Q: What does rev-vdW-DF2 give for the enol tautomer of hexafluoroacetylacetone adsorbed on a bare copper (100) surface (coverage 0.99 per nm², intact)?
A: The shortest bond length between an C atom of the adsorbate and an Cu atom of the surface is 2.02 Å.

Task: estimate the LAK on r2SCAN geometries result for crystalline GaP (F-43m) containing 6.25 Cd_Ga impurities per hundred Ga sites (1.5×10²¹ cm⁻³) (periodic array of neutral dopants, at the undoped r2SCAN lattice, no spin-orbit coupling) (remark: the same calculation in HSE06 missed its lab check).
Answer: calculated bandgap shift upon doping, measured between the host-like band edges -0.075 eV

Q: What does HSE06 on r2SCAN geometries give for an O atom (bonded to 2 Ga and 1 Zn; 3.65 Å from the defect) at an O vacancy holding two H (charge +2; as one H on metal and a hydroxyl; the missing O was bonded to 1 In, 1 Ga and 1 Zn; nearest metals Ga at 2.1 Å, Zn at 2.2 Å, In at 2.7 Å, Ga at 2.8 Å and Zn at 3.1 Å) in amorphous mixed oxide of indium, gallium and zinc in the atomic proportions 1:4:1 (remark: such values missed their lab check; a learned potential made the glass)?
A: The ¹⁷O quadrupole coupling C_Q (eQV_zz/h) is 5.58 MHz.

Q: What does TASK on r2SCAN geometries give for crystalline AlSb (F-43m) containing 6.25 Cd_Al impurities per hundred Al sites (1.1×10²¹ cm⁻³) (periodic array of neutral dopants, at the undoped r2SCAN+rVV10 lattice, no spin-orbit coupling) (remark: not checked against measurements)?
A: The shift of the valence band maximum on doping, referenced to the host atomic cores is 0.184 eV, the unfolded weight at the valence band edge E_v is 89 %, the Cd contribution to the valence band maximum is 3.6 %, the doping-induced conduction band edge shift (aligned at the host cores) is 0.094 eV, the fraction of spectral weight preserved at the conduction band edge is 97 % and the Cd contribution to the conduction band minimum is 2.3 %.

Task: estimate the PW6B95-D3(BJ)//ωB97X-D3(BJ) result for the gas-phase protolysis Ru(CH2CHCH2)2(cod) + HCOOH → Ru(CH2CHCH2)(HCOO)(cod) + CH3CHCH2 (cod: 1,5-cyclooctadiene) (remark: the same calculation in ωB97M-V missed its lab check on transition metals' reaction enthalpies).
Answer: ΔH of reaction at 298 K -27.2 kJ/mol

Task: estimate the ωB97M-V//r2SCAN+rVV10 result for the reaction Ga(CH3)2* + H* → GaCH3* + CH4(g) (elimination from an adsorbed fragment; the group's CH3 leaves with the other site's H) at the two atoms of one dimer (Ge-Ga(CH3)2 and Ge-H) on otherwise H-terminated Ge(001)-(2×1) (2.56 nm² cell) (remark: not checked against measurements).
Answer: reaction energy including product desorption 0.88 eV, ΔE(ads. products), pre-desorption reaction energy 0.67 eV and energy required to desorb the gaseous product 0.20 eV

Task: estimate the G0W0@ωB97X-D3(BJ)//ωB97X-D3(BJ) result for gaseous Ru(dmbd)(CO)3 (name: tricarbonyl(2,3-dimethylbutadiene)ruthenium) (remark: not checked against measurements).
Answer: binding energy of the occupied level numbered 7 from the HOMO, degenerate sets counted once 12.8 eV, binding energy of the occupied level numbered 8 from the HOMO, degenerate sets counted once 13.3 eV, binding energy of the occupied level numbered 9 from the HOMO, degenerate sets counted once 14.0 eV, binding energy of the occupied level numbered 10 from the HOMO, degenerate sets counted once 14.6 eV, binding energy of the occupied level numbered 11 from the HOMO, degenerate sets counted once 15.0 eV and binding energy of the occupied level numbered 12 from the HOMO, degenerate sets counted once 15.1 eV

Task: estimate the HSE06+rVV10 on r2SCAN+rVV10 geometries result for V adatom on a free-standing 1T-PtS2 monolayer containing a single top-layer S vacancy (where it lands from above, in a periodic sheet of 47 atoms).
Answer: HOMO energy referenced to vacuum at the atom-bearing face -6.55 eV and LUMO level, with the atom-side vacuum level as zero -4.26 eV

Q: What does PBEsol on r2SCAN+rVV10 geometries give for an unsupported w-ZnO(10-10) film (P6_3mc, 6 cation layers) (2×1 cell, bare, doped with 1 In for Zn and 1 N for O per 34 Å² cell, dopants in the outermost cation layer) (remark: the same calculation in r2SCAN+rVV10 missed its lab check)?
A: The In segregation energy relative to the film centre, negative when favourable is -0.484 eV per In.

Q: What does a mean-field microkinetic model on RPBE//rev-vdW-DF2 (worse than guessing on published processes) give for thermal ALD of NiSi on Ni/Si-terminated NiSi(111) from Ni(dmap)2, then SiH4 (doses: 10 Pa for 2 s then 100 Pa for 10 s, with 5 s purges, dmap: 1-dimethylamino-2-propoxide) (remark: this model missed its lab check; the precursor already loosens a ligand as it lands; the model has no sink for the precursor's carbon, so any that stays limits growth; saturation is unsure, as dense layers rebuild the surface; no growth of NiSi, with solid SiO2 favoured; that may be false, as this functional puts deposition too far uphill)?
A: The net GPC (Ni, 200 °C) is 0.010 atoms/nm², the net GPC (Si, 200 °C) is 0.011 atoms/nm², the net GPC (Ni, 300 °C) is 0.00 atoms/nm² and the net GPC (Si, 300 °C) is 0.019 atoms/nm².

Task: estimate the PBEsol on rescaled r2SCAN geometries result for decohesion between adjacent (01-12) planes in hexagonal yttrium (P6_3/mmc) (cut between atomic planes 1.42 Å apart) (remark: not checked against measurements).
Answer: relaxed cleavage energy (sum over both faces, 1×1 cell) 2.26 J m⁻², rigid W_sep (both faces together, unrelaxed) 2.35 J m⁻² and critical stress σ_c for rigid cleavage, estimated at the r²SCAN peak-stress opening 9.36 GPa

Task: estimate the rev-vdW-DF2 result for an ordered monolayer of the phosphonic acid C18H39O3P (R-PO(OH)2 → RPO3* + H2, R = octadecyl) on clean Ru(0001) (3.17 molecules per nm², 1 per cell) (remark: not checked against measurements).
Answer: average reaction energy per adsorbate (uncoated surface and gas as reference, negative = favourable) -3.25 eV, area-normalized reaction energy with respect to the uncoated substrate and the vapor (negative values favorable) -10.3 eV/nm² and φ (uncoated substrate) 5.38 eV

Task: estimate the r²SCAN result for an O atom (bonded to 2 Ga and 1 Zn; 2.79 Å from the defect) at an O vacancy holding two H (charge 0; as two H on metals; the missing O was bonded to 3 Ga; nearest metals Ga at 1.8 Å, Ga at 2.1 Å, Ga at 2.2 Å, Zn at 3.4 Å and Ga at 3.5 Å) in a-GaZnO (Ga:Zn = 2:1) (remark: not checked against measurements; a learned potential made the glass; with the core hole its sign may differ).
Answer: O 1s XPS binding energy shift (initial-state approximation) referenced to the mean of all O sites in the defect-free film 0.27 eV and initial-state contribution to the O 1s binding energy shift, referenced to the same atom with no defect present -0.04 eV

Task: estimate the rev-vdW-DF2//r2SCAN+rVV10 result for AlEt3 adsorbed on fluorinated β-Ga2O3(010), with 2.9 terminal F and 8.7 bridging F per nm² (coverage 0.73 per nm², intact) (remark: not checked against measurements; partly dissociated, with a bond stretched by over 18%; counts from the monomer, though the vapour can be largely dimers; the surface is metastable, as it has a lower form; at best metastable, as a reacted form is lower in r2SCAN+rVV10; a bond of the surface opens).
Answer: adsorption energy E_ads (negative = exothermic) -2.69 eV

Task: estimate the HSE06 on r2SCAN geometries result for an O atom (bonded to 3 In and 1 Ga at 1.95 to 2.24 Å) in a-InGaO (In:Ga = 1:2) (defect-free, quenched sample 3) (remark: such values missed their lab check; a learned potential made the glass; the sign means little, as η is near 1).
Answer: ¹⁷O quadrupole coupling C_Q (eQV_zz/h) -1.25 MHz

Q: What does ωB97M-V/C-PCM//B3LYP-D4 give for the aqueous etch step in which H2O cleaves the Ge-Ge bond of Ge(OH)3-GeH3 (cluster model of Ge) with assistance from H3PO4 (3 further explicit waters, etchant at 1 mol/L, associative path) (remark: this method missed its lab check)?
A: The complexation free energy at 25 °C (reactant complex minus separated reactants) is 20.9 kJ/mol, the Gibbs energy change from the separated reactants to the first intermediate (adduct) at 25 °C is 53.7 kJ/mol, the ΔG‡ of TS2 (Ge–O bond making with H transfer, 25 °C) measured from the separated reactants is 106.4 kJ/mol, the ΔG of the second intermediate vs. separated reactants (adduct, 25 °C) is 97.7 kJ/mol, the relative Gibbs energy of TS3 (Ge-O scission, 25 °C, separated reactants = 0) is 125.7 kJ/mol and the Int3 adduct free energy vs. free reactants (25 °C) is 54.1 kJ/mol.

Q: What does harmonic transition-state theory on optB88-vdW//rev-vdW-DF2 give for the reaction HI* → H* + I* on Rh(111) precovered with 1.9 (EtCp) per nm² (1.57 nm² cell) (remark: the same calculation in rev-vdW-DF2 missed its lab check on clean surfaces' barriers; the saddle is mainly another motion than the bond's breaking)?
A: The log10 of the forward rate coefficient in s⁻¹ at 200 °C is 11.9, the log10 of the forward rate coefficient in s⁻¹ at 300 °C is 12.1, the log10 of the forward rate coefficient in s⁻¹ at 400 °C is 12.2 and the 300 °C reverse rate constant per site at unit coverages, log10(k/s⁻¹) is -4.6.

Q: What does LAK on r2SCAN geometries give for heavily Mn-doped 4H-SiC (P6_3mc) with 2.78% substitution on the Si sublattice (1.3×10²¹ cm⁻³) (periodic array of neutral dopants, site beside 4 C (quasi-cubic), at the undoped r2SCAN lattice, site symmetry 3m, no spin-orbit coupling) (remark: not checked against measurements; another form is close in energy, and other methods may prefer it)?
A: The calculated E − E_VBM of the second-lowest majority-spin impurity band in the gap, band average is 1.65 eV, the calculated bottom of the second majority-spin impurity band from the bottom of the gap, above the valence-band edge is 1.29 eV, the calculated E_top − E_VBM of the second-lowest majority-spin impurity band in the gap is 1.80 eV, the filled fraction of the second-lowest in-gap impurity band (majority spin) is 9 %, the percentage of the second-lowest majority-spin gap impurity band residing on the Mn atom is 49 % and the contribution from atoms neighbouring the Mn impurity to the second-lowest-lying majority-spin defect band in the gap is 26 %.

Q: What does PBEsol + harmonic transition-state theory on rescaled r2SCAN geometries and vibrations give for migration of the P interstitial in cubic trinickel aluminide (Pm-3m) (on the way P takes a site of Ni and pushes that atom out, under 1 bar of P2, as if the solution stayed dilute and no compound formed) (remark: not checked against measurements; run without spin, though r2SCAN would give the crystal moments; beyond the dilute limit, so only a formal value)?
A: The log10 permeability in atoms/(m·s) at 100 °C is 6.3, the log10 permeability in atoms/(m·s) at 400 °C is 11.4 and the log10 permeability in atoms/(m·s) at 800 °C is 13.8.

Q: What does r2SCAN+rVV10 give for an MFM capacitor at 0 V (ferroelectric: tetragonal P4mm PbZr0.5Ti0.5O3 (001), both electrodes: Al (001)) (16 cation planes thick, ending in (Zr,Ti)O2 below and PbO above, ordered alloy, fcc Al strained to fit the film, abrupt single-domain model, at the top electrode) (remark: this method missed its lab check; an electrode reconstructed; carriers spilled into the film in r2SCAN+rVV10, so barriers and fields reflect a pinned band edge, not the interface; includes any change in the interface's bonding)?
A: The ferroelectric modulation of the electron barrier height (polarisation away from minus towards the electrode) is 0.36 eV and the effective screening length is 0.019 Å.

Task: estimate the r²SCAN result for an O atom (bonded to 3 In; 2.21 Å from the defect) at an O vacancy holding two H (charge +2; as one H on metal and a hydroxyl; the missing O was bonded to 3 In; nearest metals In at 2.2 Å, In at 2.3 Å, In at 2.4 Å, In at 3.2 Å and In at 3.2 Å) in amorphous In2O3 (a-In2O3) (remark: not checked against measurements; a learned potential made the glass; without the cell's charged background, about 0.2 eV higher per unit of positive charge; with the core hole its sign may differ).
Answer: O 1s XPS binding energy shift (initial-state approximation) referenced to the mean of all O sites in the defect-free film 0.14 eV and initial-state contribution to the O 1s binding energy shift, referenced to the same atom with no defect present 0.19 eV

Q: What does ωB97M-V/C-PCM//B3LYP-D4 give for aqueous Ge-Ge bond oxidation with H2O2 as the oxidant in the Ge(SiH3)2(OH)-GeH3 cluster used to model SiGe (3 further explicit waters, etchant at 1 mol/L, one-step oxidation) (remark: this method missed its lab check; the change with temperature is unreliable; ωB97M-V's barriers for Ge and SiGe are far above those from measured etch rates)?
A: The log₁₀(k_TST/s⁻¹) per bond (80 °C, [etchant] = 1 M) is -10.6.

Task: estimate the HSE06 (relaxed in HSE06) + transition-state theory with r2SCAN prefactors result for H_i in a-In-Si-Zn-O (In:Si:Zn = 3:1:2) (145-atom sample no. 2) (remark: a learned potential made the glass; the activation energy is too high, to judge by measurements on In-Ga-Zn oxides).
Answer: diffusion activation energy of the defect (charge state +1, 100–400 °C) 1.30 eV and base-10 logarithm of the diffusivity prefactor D_0 in cm²/s in the +1 charge state, 100–400 °C -1.6

Task: estimate the optB88-vdW//rev-vdW-DF2 result for SiH2Cl2/TaSi2(10-12) (Si termination, CH3O precoverage 7.9 nm⁻²) (1.53 nm² cell) (remark: the same calculation in rev-vdW-DF2 missed its lab check on clean surfaces; the surface itself rearranges; the layer rearranges into a lower form than its reference; an adsorbed state may be short-lived; it may split as it lands; the layer has a lower arrangement that the search missed; the search may have missed a lower arrangement of the layer; may include a further rebuilding of the surface; it binds differently on the clean surface).
Answer: change in adsorption energy relative to the clean surface (positive = weaker binding) 0.28 eV

Task: estimate the rev-vdW-DF2 result for an antiparallel bilayer of GaSe-type AlSe on PtSe2 in AbC AccA stacking (sites lettered from the bottom, anions in capitals, strained to a common lattice) (remark: not checked against measurements).
Answer: calculated bandgap 1.17 eV

Q: What does r²SCAN give for substitutional Ti on the Ga site at the As core of the Lomer edge dislocation in cubic gallium monoarsenide (F-43m) (Burgers vector 1/2⟨110⟩, line along ⟨110⟩, glide plane (001), core structure: 5/7 ring, one defect per 16.0 Å of line) (remark: the crystal between the cell's cores is strongly sheared)?
A: The Ti nearest-neighbour distance at the dislocation core (q = -1) is 2.59 Å, the q_Löwdin(Ti) at the dislocation core, defect charge q = -1 is 0.84 e, the local magnetic moment of Ti at the dislocation core, charge state -1 (Hirshfeld partitioning) is 1.63 μB, the distance r from the core center, most stable site, charge state -1 is 3.1 Å and the excess Voronoi volume, in the undecorated dislocation core, of the lowest-energy site for defect charge -1 is 18.9 %.

Q: What does r2SCAN molecular dynamics give for the recoil ejection of Mo from the surface of clean Mo(100) + 10.1 S/nm² (kick along the outward normal to the Mo atom, which has 9 Mo-Mo and 4 Mo-S bonds to the surface and lies 1.56 Å below the highest atom, 0.79 nm² cell at 0 K) (remark: this method missed its lab check on differences between elements' cohesive energies; it probably has to squeeze past another atom; from the kinematics of one elastic head-on hit from behind, so not a sputtering threshold)?
A: The He ion energy at which the maximum energy transfer equals the threshold recoil energy is 70.3 eV, the Ne ion energy at which the maximum energy transfer equals the threshold recoil energy is 18.8 eV, the Ar ion energy at which the maximum energy transfer equals the threshold recoil energy is 13.0 eV, the Kr ion energy at which the maximum energy transfer equals the threshold recoil energy is 10.9 eV, the Xe ion energy at which the maximum energy transfer equals the threshold recoil energy is 11.1 eV and the threshold electron energy for knock-on ejection is 352 keV.

Task: estimate the rev-vdW-DF2 result for an ordered monolayer of the phosphonic acid C6H7O3P (R-PO(OH)2 → RPO3H* + ½ H2, R = phenyl) on bare tetragonal W2N(001), of the β-Mo2N type (3.64 molecules per nm², 2 per cell) (remark: not checked against measurements; the uncoated surface has a lower, rebuilt form).
Answer: average reaction energy per adsorbate (uncoated surface and gas as reference, negative = favourable) -3.79 eV and area-normalized reaction energy with respect to the uncoated substrate and the vapor (negative values favorable) -13.8 eV/nm²

Task: estimate the ωB97M-V//ωB97X-D3(BJ) result for the gas-phase protolysis Mo((CH3)3CN)2Cl2 + CH3OH → Mo((CH3)3CN)2(CH3O)Cl + HCl.
Answer: ratio of the Eckart tunneling-corrected to the uncorrected rate constant for the highest TS at 100 °C 1.1, ratio of the Eckart tunneling-corrected to the uncorrected rate constant for the highest TS at 200 °C 1.1, ratio of the Eckart tunneling-corrected to the uncorrected rate constant for the highest TS at 300 °C 1 and ratio of the Eckart tunneling-corrected to the uncorrected rate constant for the highest TS at 400 °C 1

Q: What does HISS give for near-interfacial V_O in Si0.75Ge0.25(001)/SiO2/HfO2 (Si0.75Ge0.25 pseudomorphic to Si) (2.6 Å into the amorphous SiO2 from interface 1, the upper (001) face of Si0.75Ge0.25 against SiO2, total charge 0, reaction: among the atoms of Si-Si + HF, a step that breaks F-H and forms Hf-O, O-Hf, Si-H and Si-F) (remark: one path at one site in one model; a more direct path may be much lower; not checked against measurements)?
A: The E_TS relative to neutral site + HF(g) is 1.30 eV.

Task: estimate the ωB97M-V/C-PCM//B3LYP-D4 result for H3PO4-induced splitting of Zn(OH)(H2O)2-SeH (ZnSe model cluster) at its Zn–Se bond under aqueous conditions (3 further explicit waters, etchant at 1 mol/L, a path on which the metal first binds the new group) (remark: this method missed its lab check; the change with temperature is unreliable; the metal has fewer neighbors than in many solids, so may react far more easily than its film; the metal may hold too few waters; ωB97M-V's barriers on metals are below measured ones).
Answer: log₁₀(k_TST/s⁻¹) per bond (80 °C, [etchant] = 1 M) 6.0 and log₁₀(k_TST/s⁻¹) per bond (160 °C, [etchant] = 1 M) 7.4

Task: estimate the r²SCAN result for an O atom (bonded to 2 In and 1 Ga at 1.83 to 2.19 Å) in amorphous mixed oxide of indium, gallium and zinc in the atomic proportions 3:1:1 (defect-free, quenched sample 5) (remark: such values missed their lab check; a learned potential made the glass).
Answer: ¹⁷O quadrupole coupling C_Q (eQV_zz/h) 4.86 MHz and asymmetry η_Q of the quadrupole coupling tensor 0.14